Simulation summary

Task: estimate the DFT-HSE06 result for interstitial Ir in β-Si3N4 (P63/m) (net spin 1 μB at charge +2 and 2 μB at charge +1) (remark: a lower electronic state was found; such values missed their lab check).
Answer: ΔE$_{rel}$ at q = +2, initial geometry q = +1 1.12 eV, Huang–Rhys factor S for relaxation in charge state +2 from the geometry of charge state +1 19, energy of the effective phonon mode at charge +2, 1D configuration coordinate for the +2/+1 transition 52 meV, ΔE$_{rel}$ at q = +1, initial geometry q = +2 1.12 eV, Huang–Rhys factor S for relaxation in charge state +1 from the geometry of charge state +2 23 and energy of the effective phonon mode at charge +1, 1D configuration coordinate for the +2/+1 transition 43 meV

Task: estimate the DFT-r2SCAN result for Mo at an interstitial site in monoclinic HfO$_{2}$ (net spin 1 μB at charge +1 and 0 μB at charge 0) (remark: the spin is unsure; such values missed their lab check).
Answer: ΔE$_{rel}$ at q = +1, initial geometry q = 0 0.81 eV, Huang–Rhys factor S for relaxation in charge state +1 from the geometry of charge state 0 24, energy of the effective phonon mode at charge +1, 1D configuration coordinate for the +1/0 transition 26 meV, ΔE$_{rel}$ at q = 0, initial geometry q = +1 0.75 eV, Huang–Rhys factor S for relaxation in charge state 0 from the geometry of charge state +1 22 and energy of the effective phonon mode at charge 0, 1D configuration coordinate for the +1/0 transition 25 meV

Q: What does DD-r²SCAN give for interstitial Mo in 4H-SiC (P63mc) (net spin 1 μB at charge +1 and 0 μB at charge 0) (remark: such values missed their lab check)?
A: The ΔE$_{rel}$ at q = +1, initial geometry q = 0 is 0.42 eV, the Huang–Rhys factor S for relaxation in charge state +1 from the geometry of charge state 0 is 8.1, the energy of the effective phonon mode at charge +1, 1D configuration coordinate for the +1/0 transition is 44 meV, the ΔE$_{rel}$ at q = 0, initial geometry q = +1 is 0.38 eV, the Huang–Rhys factor S for relaxation in charge state 0 from the geometry of charge state +1 is 7.0 and the energy of the effective phonon mode at charge 0, 1D configuration coordinate for the +1/0 transition is 47 meV.

Q: What does HISS give for a complex of a single vacancy and Li at an interstitial site in c-Si (net spin 3 μB at charge 0 and 2 μB at charge -1) (remark: the spin is unsure; such values missed their lab check)?
A: The ΔE$_{rel}$ at q = 0, initial geometry q = -1 is 0.19 eV, the Huang–Rhys factor S for relaxation in charge state 0 from the geometry of charge state -1 is 9.9, the energy of the effective phonon mode at charge 0, 1D configuration coordinate for the 0/-1 transition is 19 meV, the ΔE$_{rel}$ at q = -1, initial geometry q = 0 is 0.23 eV, the Huang–Rhys factor S for relaxation in charge state -1 from the geometry of charge state 0 is 9.5 and the energy of the effective phonon mode at charge -1, 1D configuration coordinate for the 0/-1 transition is 24 meV.